formula, space group, system, functional, result
Ag2TaNbO6, "R3, No. 146", -, HSE06@PBE, "computed direct gap Eg,dir 3.785 eV"
TiTaVSi6, P2, -, revTPSS, density of electronic states g(E) within roughly 0.2 eV on either side of the Fermi level 0.291 states/eV per atom
SiGe, "P3m1, No. 156", +3% biaxial (0001) strain at constant perpendicular cell length, GFN1-xTB (tight binding), "computed direct gap Eg,dir 0.280 eV"
SnGe, "Fmmm, No. 69", -, SCAN, density of electronic states g(E) within roughly 0.2 eV on either side of the Fermi level 0.370 states/eV per atom; mean Fermi speed 9.277 10⁵ m/s
InGa2P2As, Imm2, -1.2% uniaxial strain along [100], DFT-PBE, atomic volume 24 A^3/atom
BaSr2Ti3O9, "P-3m1, No. 164", -, DFT-HSE06, computed band-gap energy 3.2 eV
In2GaAlN4, "Cm, No. 8", +2% axial strain along [100] at fixed cross-section, PET-OMat-S (machine-learned potential), strain energy per atom 4.074 meV atom⁻¹; tension-positive uniaxial stress 4.759 GPa
Sn5C4Ge, "R3m, No. 160", -, DFT (LDA), density of electronic states g(E) within roughly 0.2 eV on either side of the Fermi level 0.187 states/eV per atom
KLaCrO3, "C2, No. 5", +0.8% isotropic strain within the (001) plane, DFT-PBEsol, max. atomic spin moment ms 2.467 μ_B; strain energy per atom 1.190 meV atom⁻¹; average in-plane stress (tensile positive) 1.652 GPa
Si2COS, Cc, -2.4% uniaxial strain along [010], GLLB-SC, "computed direct gap Eg,dir 4.839 eV"
BaNi2AsSb, "I4mm, No. 107", under uniaxial strain of +1.5% in the [001] direction, MACE-MPA-0 (machine-learned potential), atomic volume 22 A^3/atom
Ba2LaTaO6, "R-3, No. 148", +3% isotropic strain within the (0001) plane, DFT-r2SCAN, lowest optical phonon frequency at Γ (imaginary shown as negative) 77.11 cm^-1